Relaxed structures from a DFT study of Mg on Si's site next to S on O's site in SiO2 (P3221)

They can include metastable forms, forms that only their symmetry keeps from distorting, and reference structures, such as a clean host or a free molecule. Many lattices were held, and may come from another functional. Learned potentials proposed many of the starting structures, and made any amorphous part.

A supercell with the defect (1 Mg, 47 O, 1 S and 23 Si atoms, charge +2), relaxed in r2SCAN:
72
Lattice="0 -8.5203 -5.416 0 8.5203 -5.416 9.8384 0 -5.416" pbc="T T T"
O 8.362 0.635 -13.932
O 9.118 3.082 -13.519
O 6.463 -1.1 -13.374
Si 7.367 0.073 -12.748
Si 9.494 -4.205 -12.546
O 8.61 -2.907 -12.173
O 6.365 1.222 -12.198
O 8.793 5.298 -12.046
O 5.897 3.715 -11.601
O 8.254 -0.44 -11.497
O 3.036 -0.709 -11.352
Si 6.176 2.246 -10.965
Si 8.692 -1.884 -10.917
Si 3.741 -2.05 -10.774
Si 8.729 6.36 -10.824
O 7.707 -6.018 -10.283
O 5.206 -1.651 -10.226
S 1.099 1.197 -10.123
O 4.856 1.857 -10.091
O 7.503 2.328 -10.098
O 2.232 2.338 -9.91
O 7.696 -2.383 -9.743
O 7.743 5.816 -9.677
O 2.84 -2.614 -9.548
Si 8.794 -6.506 -9.227
Si 6.247 -2.152 -9.096
Si 3.665 1.968 -9.028
Si 8.61 2.008 -8.976
Si 6.336 6.208 -9.01
Si 1.367 -2.347 -8.94
O 5.662 -3.551 -8.496
O 3.36 0.572 -8.318
O 5.721 4.899 -8.318
O 8.214 0.668 -8.179
O 0.96 -3.706 -8.114
O 3.811 3.169 -7.987
O 8.62 3.268 -7.972
O 3.764 -5.275 -7.752
O 1.443 -1.168 -7.83
O 6.324 -1.14 -7.848
Si 4.904 -4.174 -7.255
Si 0.011 4.257 -7.262
Si 2.38 -0.034 -7.171
Si 4.746 4.253 -7.219
Si 7.26 -0.056 -7.102
Mg 2.214 -4.546 -6.57
O 1.439 1.108 -6.536
O 3.812 5.377 -6.539
O 3.803 -3.225 -6.442
O 6.236 0.982 -6.4
O 1.118 -7.469 -6.294
O 5.614 3.534 -6.066
O 0.854 3.613 -6.052
O 8.216 -0.736 -5.98
O 3.363 -0.625 -6.039
O 0.468 -4.778 -5.897
Si 1.29 2.225 -5.368
Si 6.178 2.208 -5.364
Si 3.861 -1.966 -5.336
O 0.346 -1.795 -4.877
O 5.348 -1.822 -4.796
O 2.73 2.46 -4.659
O 0.348 6.559 -4.714
O 2.816 -2.406 -4.201
O 0.224 1.779 -4.241
O 5.227 1.842 -4.084
Si 1.31 -2.175 -3.644
Si 3.744 2.04 -3.495
O 0.968 -3.542 -2.901
O 3.165 0.795 -2.656
O 1.256 -0.984 -2.543
Si 2.185 -0.022 -1.682

A supercell with the defect (1 Mg, 47 O, 1 S and 23 Si atoms, charge +2), relaxed in HSE06:
72
Lattice="0 -8.5203 -5.416 0 8.5203 -5.416 9.8384 0 -5.416" pbc="T T T"
O 8.375 0.654 -13.916
O 9.158 3.097 -13.548
O 6.478 -1.086 -13.388
Si 7.376 0.078 -12.748
Si 9.497 -4.204 -12.552
O 8.611 -2.917 -12.162
O 6.372 1.215 -12.192
O 8.796 5.266 -12.027
O 5.893 3.699 -11.605
O 8.255 -0.449 -11.503
O 3.026 -0.735 -11.366
Si 6.161 2.234 -10.963
Si 8.683 -1.89 -10.916
Si 3.733 -2.064 -10.776
Si 8.722 6.345 -10.826
O 7.708 -6.02 -10.273
O 5.187 -1.655 -10.221
S 1.1 1.202 -10.119
O 4.829 1.85 -10.112
O 7.468 2.314 -10.073
O 2.212 2.334 -9.887
O 7.677 -2.382 -9.753
O 7.729 5.816 -9.685
O 2.823 -2.619 -9.558
Si 8.804 -6.501 -9.229
Si 6.237 -2.14 -9.098
Si 3.656 1.974 -9.034
Si 8.601 2.015 -8.976
Si 6.334 6.216 -9.009
Si 1.359 -2.338 -8.947
O 5.666 -3.528 -8.473
O 3.359 0.586 -8.311
O 5.726 4.917 -8.302
O 8.227 0.688 -8.155
O 0.955 -3.689 -8.114
O 3.827 3.177 -8.006
O 8.626 3.284 -7.991
O 6.327 -1.109 -7.872
O 3.767 -5.255 -7.766
O 1.449 -1.159 -7.845
Si 0.029 4.258 -7.26
Si 4.907 -4.172 -7.248
Si 2.385 -0.036 -7.175
Si 4.756 4.247 -7.22
Si 7.268 -0.054 -7.102
Mg 2.212 -4.524 -6.605
O 1.444 1.09 -6.521
O 3.818 5.354 -6.526
O 3.808 -3.233 -6.428
O 6.251 0.969 -6.378
O 1.137 -7.468 -6.277
O 3.37 -0.638 -6.058
O 5.626 3.515 -6.083
O 0.877 3.597 -6.068
O 8.216 -0.762 -6
O 0.481 -4.792 -5.922
Si 1.287 2.213 -5.368
Si 6.184 2.203 -5.359
Si 3.857 -1.968 -5.335
O 0.328 -1.801 -4.867
O 5.336 -1.82 -4.783
O 0.332 6.558 -4.711
O 2.715 2.441 -4.64
O 0.199 1.786 -4.264
O 2.802 -2.393 -4.211
O 5.223 1.853 -4.088
Si 1.306 -2.151 -3.642
Si 3.746 2.046 -3.489
O 0.978 -3.499 -2.868
O 1.266 -0.936 -2.573
O 3.192 0.814 -2.623
Si 2.193 -0.01 -1.679

A supercell with the defect (1 Mg, 47 O, 1 S and 23 Si atoms, charge +2), relaxed in PBEsol:
72
Lattice="0 -8.5203 -5.416 0 8.5203 -5.416 9.8384 0 -5.416" pbc="T T T"
O 8.376 0.614 -13.96
O 9.097 3.066 -13.498
O 6.455 -1.107 -13.363
Si 7.375 0.076 -12.759
Si 9.484 -4.217 -12.529
O 8.589 -2.906 -12.182
O 6.366 1.237 -12.225
O 8.782 5.325 -12.075
O 5.91 3.741 -11.592
O 8.265 -0.422 -11.492
O 3.027 -0.686 -11.323
Si 6.197 2.257 -10.976
Si 8.696 -1.881 -10.919
Si 3.742 -2.042 -10.765
Si 8.734 6.369 -10.827
O 7.718 -6.004 -10.304
O 5.219 -1.631 -10.235
S 1.113 1.195 -10.125
O 4.887 1.853 -10.082
O 7.549 2.342 -10.132
O 2.249 2.348 -9.937
O 7.712 -2.386 -9.726
O 7.76 5.798 -9.67
O 2.857 -2.629 -9.528
Si 8.81 -6.508 -9.244
Si 6.247 -2.16 -9.094
Si 3.677 1.965 -9.031
Si 8.621 1.994 -8.975
Si 6.343 6.203 -9.014
Si 1.369 -2.362 -8.929
O 5.648 -3.576 -8.526
O 3.358 0.553 -8.338
O 5.717 4.881 -8.337
O 8.201 0.635 -8.207
O 0.963 -3.729 -8.098
O 3.791 3.163 -7.972
O 8.601 3.248 -7.952
O 1.422 -1.172 -7.818
O 6.303 -1.169 -7.816
O 3.754 -5.298 -7.724
Si 4.897 -4.176 -7.257
Si 0.002 4.256 -7.26
Si 2.372 -0.03 -7.173
Si 4.736 4.26 -7.218
Si 7.248 -0.06 -7.099
O 1.428 1.129 -6.554
O 3.794 5.402 -6.558
Mg 2.208 -4.574 -6.517
O 3.787 -3.223 -6.446
O 6.213 0.996 -6.423
O 1.099 -7.46 -6.302
O 8.215 -0.71 -5.958
O 3.36 -0.603 -6.025
O 0.834 3.635 -6.018
O 5.604 3.559 -6.045
O 0.445 -4.789 -5.858
Si 1.295 2.233 -5.361
Si 6.178 2.216 -5.364
Si 3.866 -1.959 -5.335
O 0.366 -1.795 -4.894
O 5.369 -1.808 -4.814
O 2.753 2.48 -4.677
O 0.366 6.56 -4.724
O 2.836 -2.414 -4.181
O 0.258 1.759 -4.208
O 5.244 1.83 -4.068
Si 1.313 -2.191 -3.642
Si 3.747 2.032 -3.494
O 0.979 -3.581 -2.92
O 3.154 0.768 -2.679
O 1.228 -1.011 -2.52
Si 2.172 -0.031 -1.68

A supercell with the defect (1 Mg, 47 O, 1 S and 23 Si atoms, charge +2), relaxed in RPBE:
72
Lattice="0 -8.5203 -5.416 0 8.5203 -5.416 9.8384 0 -5.416" pbc="T T T"
O 8.366 0.577 -13.959
O 9.037 3.043 -13.45
O 6.407 -1.113 -13.331
Si 7.353 0.067 -12.742
Si 9.802 4.254 -12.665
Si 9.477 -4.212 -12.529
O 8.573 -2.898 -12.188
O 6.354 1.252 -12.223
O 8.742 5.343 -12.084
O 5.901 3.76 -11.557
O 8.244 -0.418 -11.464
O 3.071 -0.648 -11.338
Si 6.228 2.27 -10.959
Si 8.695 -1.885 -10.908
Si 3.752 -2.027 -10.776
Si 8.721 6.393 -10.832
O 7.732 -6.015 -10.312
O 5.245 -1.642 -10.254
O 7.623 2.384 -10.179
S 1.129 1.204 -10.139
O 4.96 1.831 -10.011
O 2.297 2.356 -9.959
O 7.733 -2.418 -9.7
O 7.758 5.825 -9.658
O 2.86 -2.609 -9.533
Si 8.79 -6.524 -9.217
Si 6.253 -2.183 -9.092
Si 3.707 1.948 -9.006
Si 8.642 1.991 -8.98
Si 6.325 6.21 -9.01
Si 1.36 -2.36 -8.939
O 5.655 -3.611 -8.533
O 5.705 4.862 -8.363
O 3.365 0.528 -8.328
O 8.184 0.605 -8.27
O 0.948 -3.744 -8.129
O 3.785 3.14 -7.929
O 8.588 3.218 -7.916
O 1.394 -1.173 -7.812
O 6.277 -1.185 -7.811
O 3.763 -5.336 -7.71
Si 4.895 -4.187 -7.252
Si 2.35 -0.03 -7.163
Si 4.734 4.266 -7.213
Si 7.232 -0.053 -7.129
O 1.406 1.152 -6.57
O 3.777 5.415 -6.576
Mg 2.212 -4.612 -6.483
O 3.776 -3.216 -6.46
O 6.201 1.039 -6.487
O 1.106 -7.438 -6.332
O 8.202 -0.678 -5.966
O 3.319 -0.592 -5.986
O 5.625 3.605 -6.023
O 0.806 3.66 -5.993
O 0.437 -4.75 -5.838
Si 6.185 2.228 -5.384
Si 1.303 2.252 -5.359
Si 3.849 -1.961 -5.328
O 0.375 -1.776 -4.894
O 5.358 -1.783 -4.815
O 2.782 2.514 -4.708
O 0.367 6.579 -4.746
O 2.836 -2.456 -4.165
O 0.306 1.756 -4.17
O 5.258 1.802 -4.089
Si 1.305 -2.216 -3.636
Si 3.756 2.019 -3.519
O 0.94 -3.62 -2.94
O 3.144 0.727 -2.752
O 1.219 -1.053 -2.485
Si 2.181 -0.037 -1.7
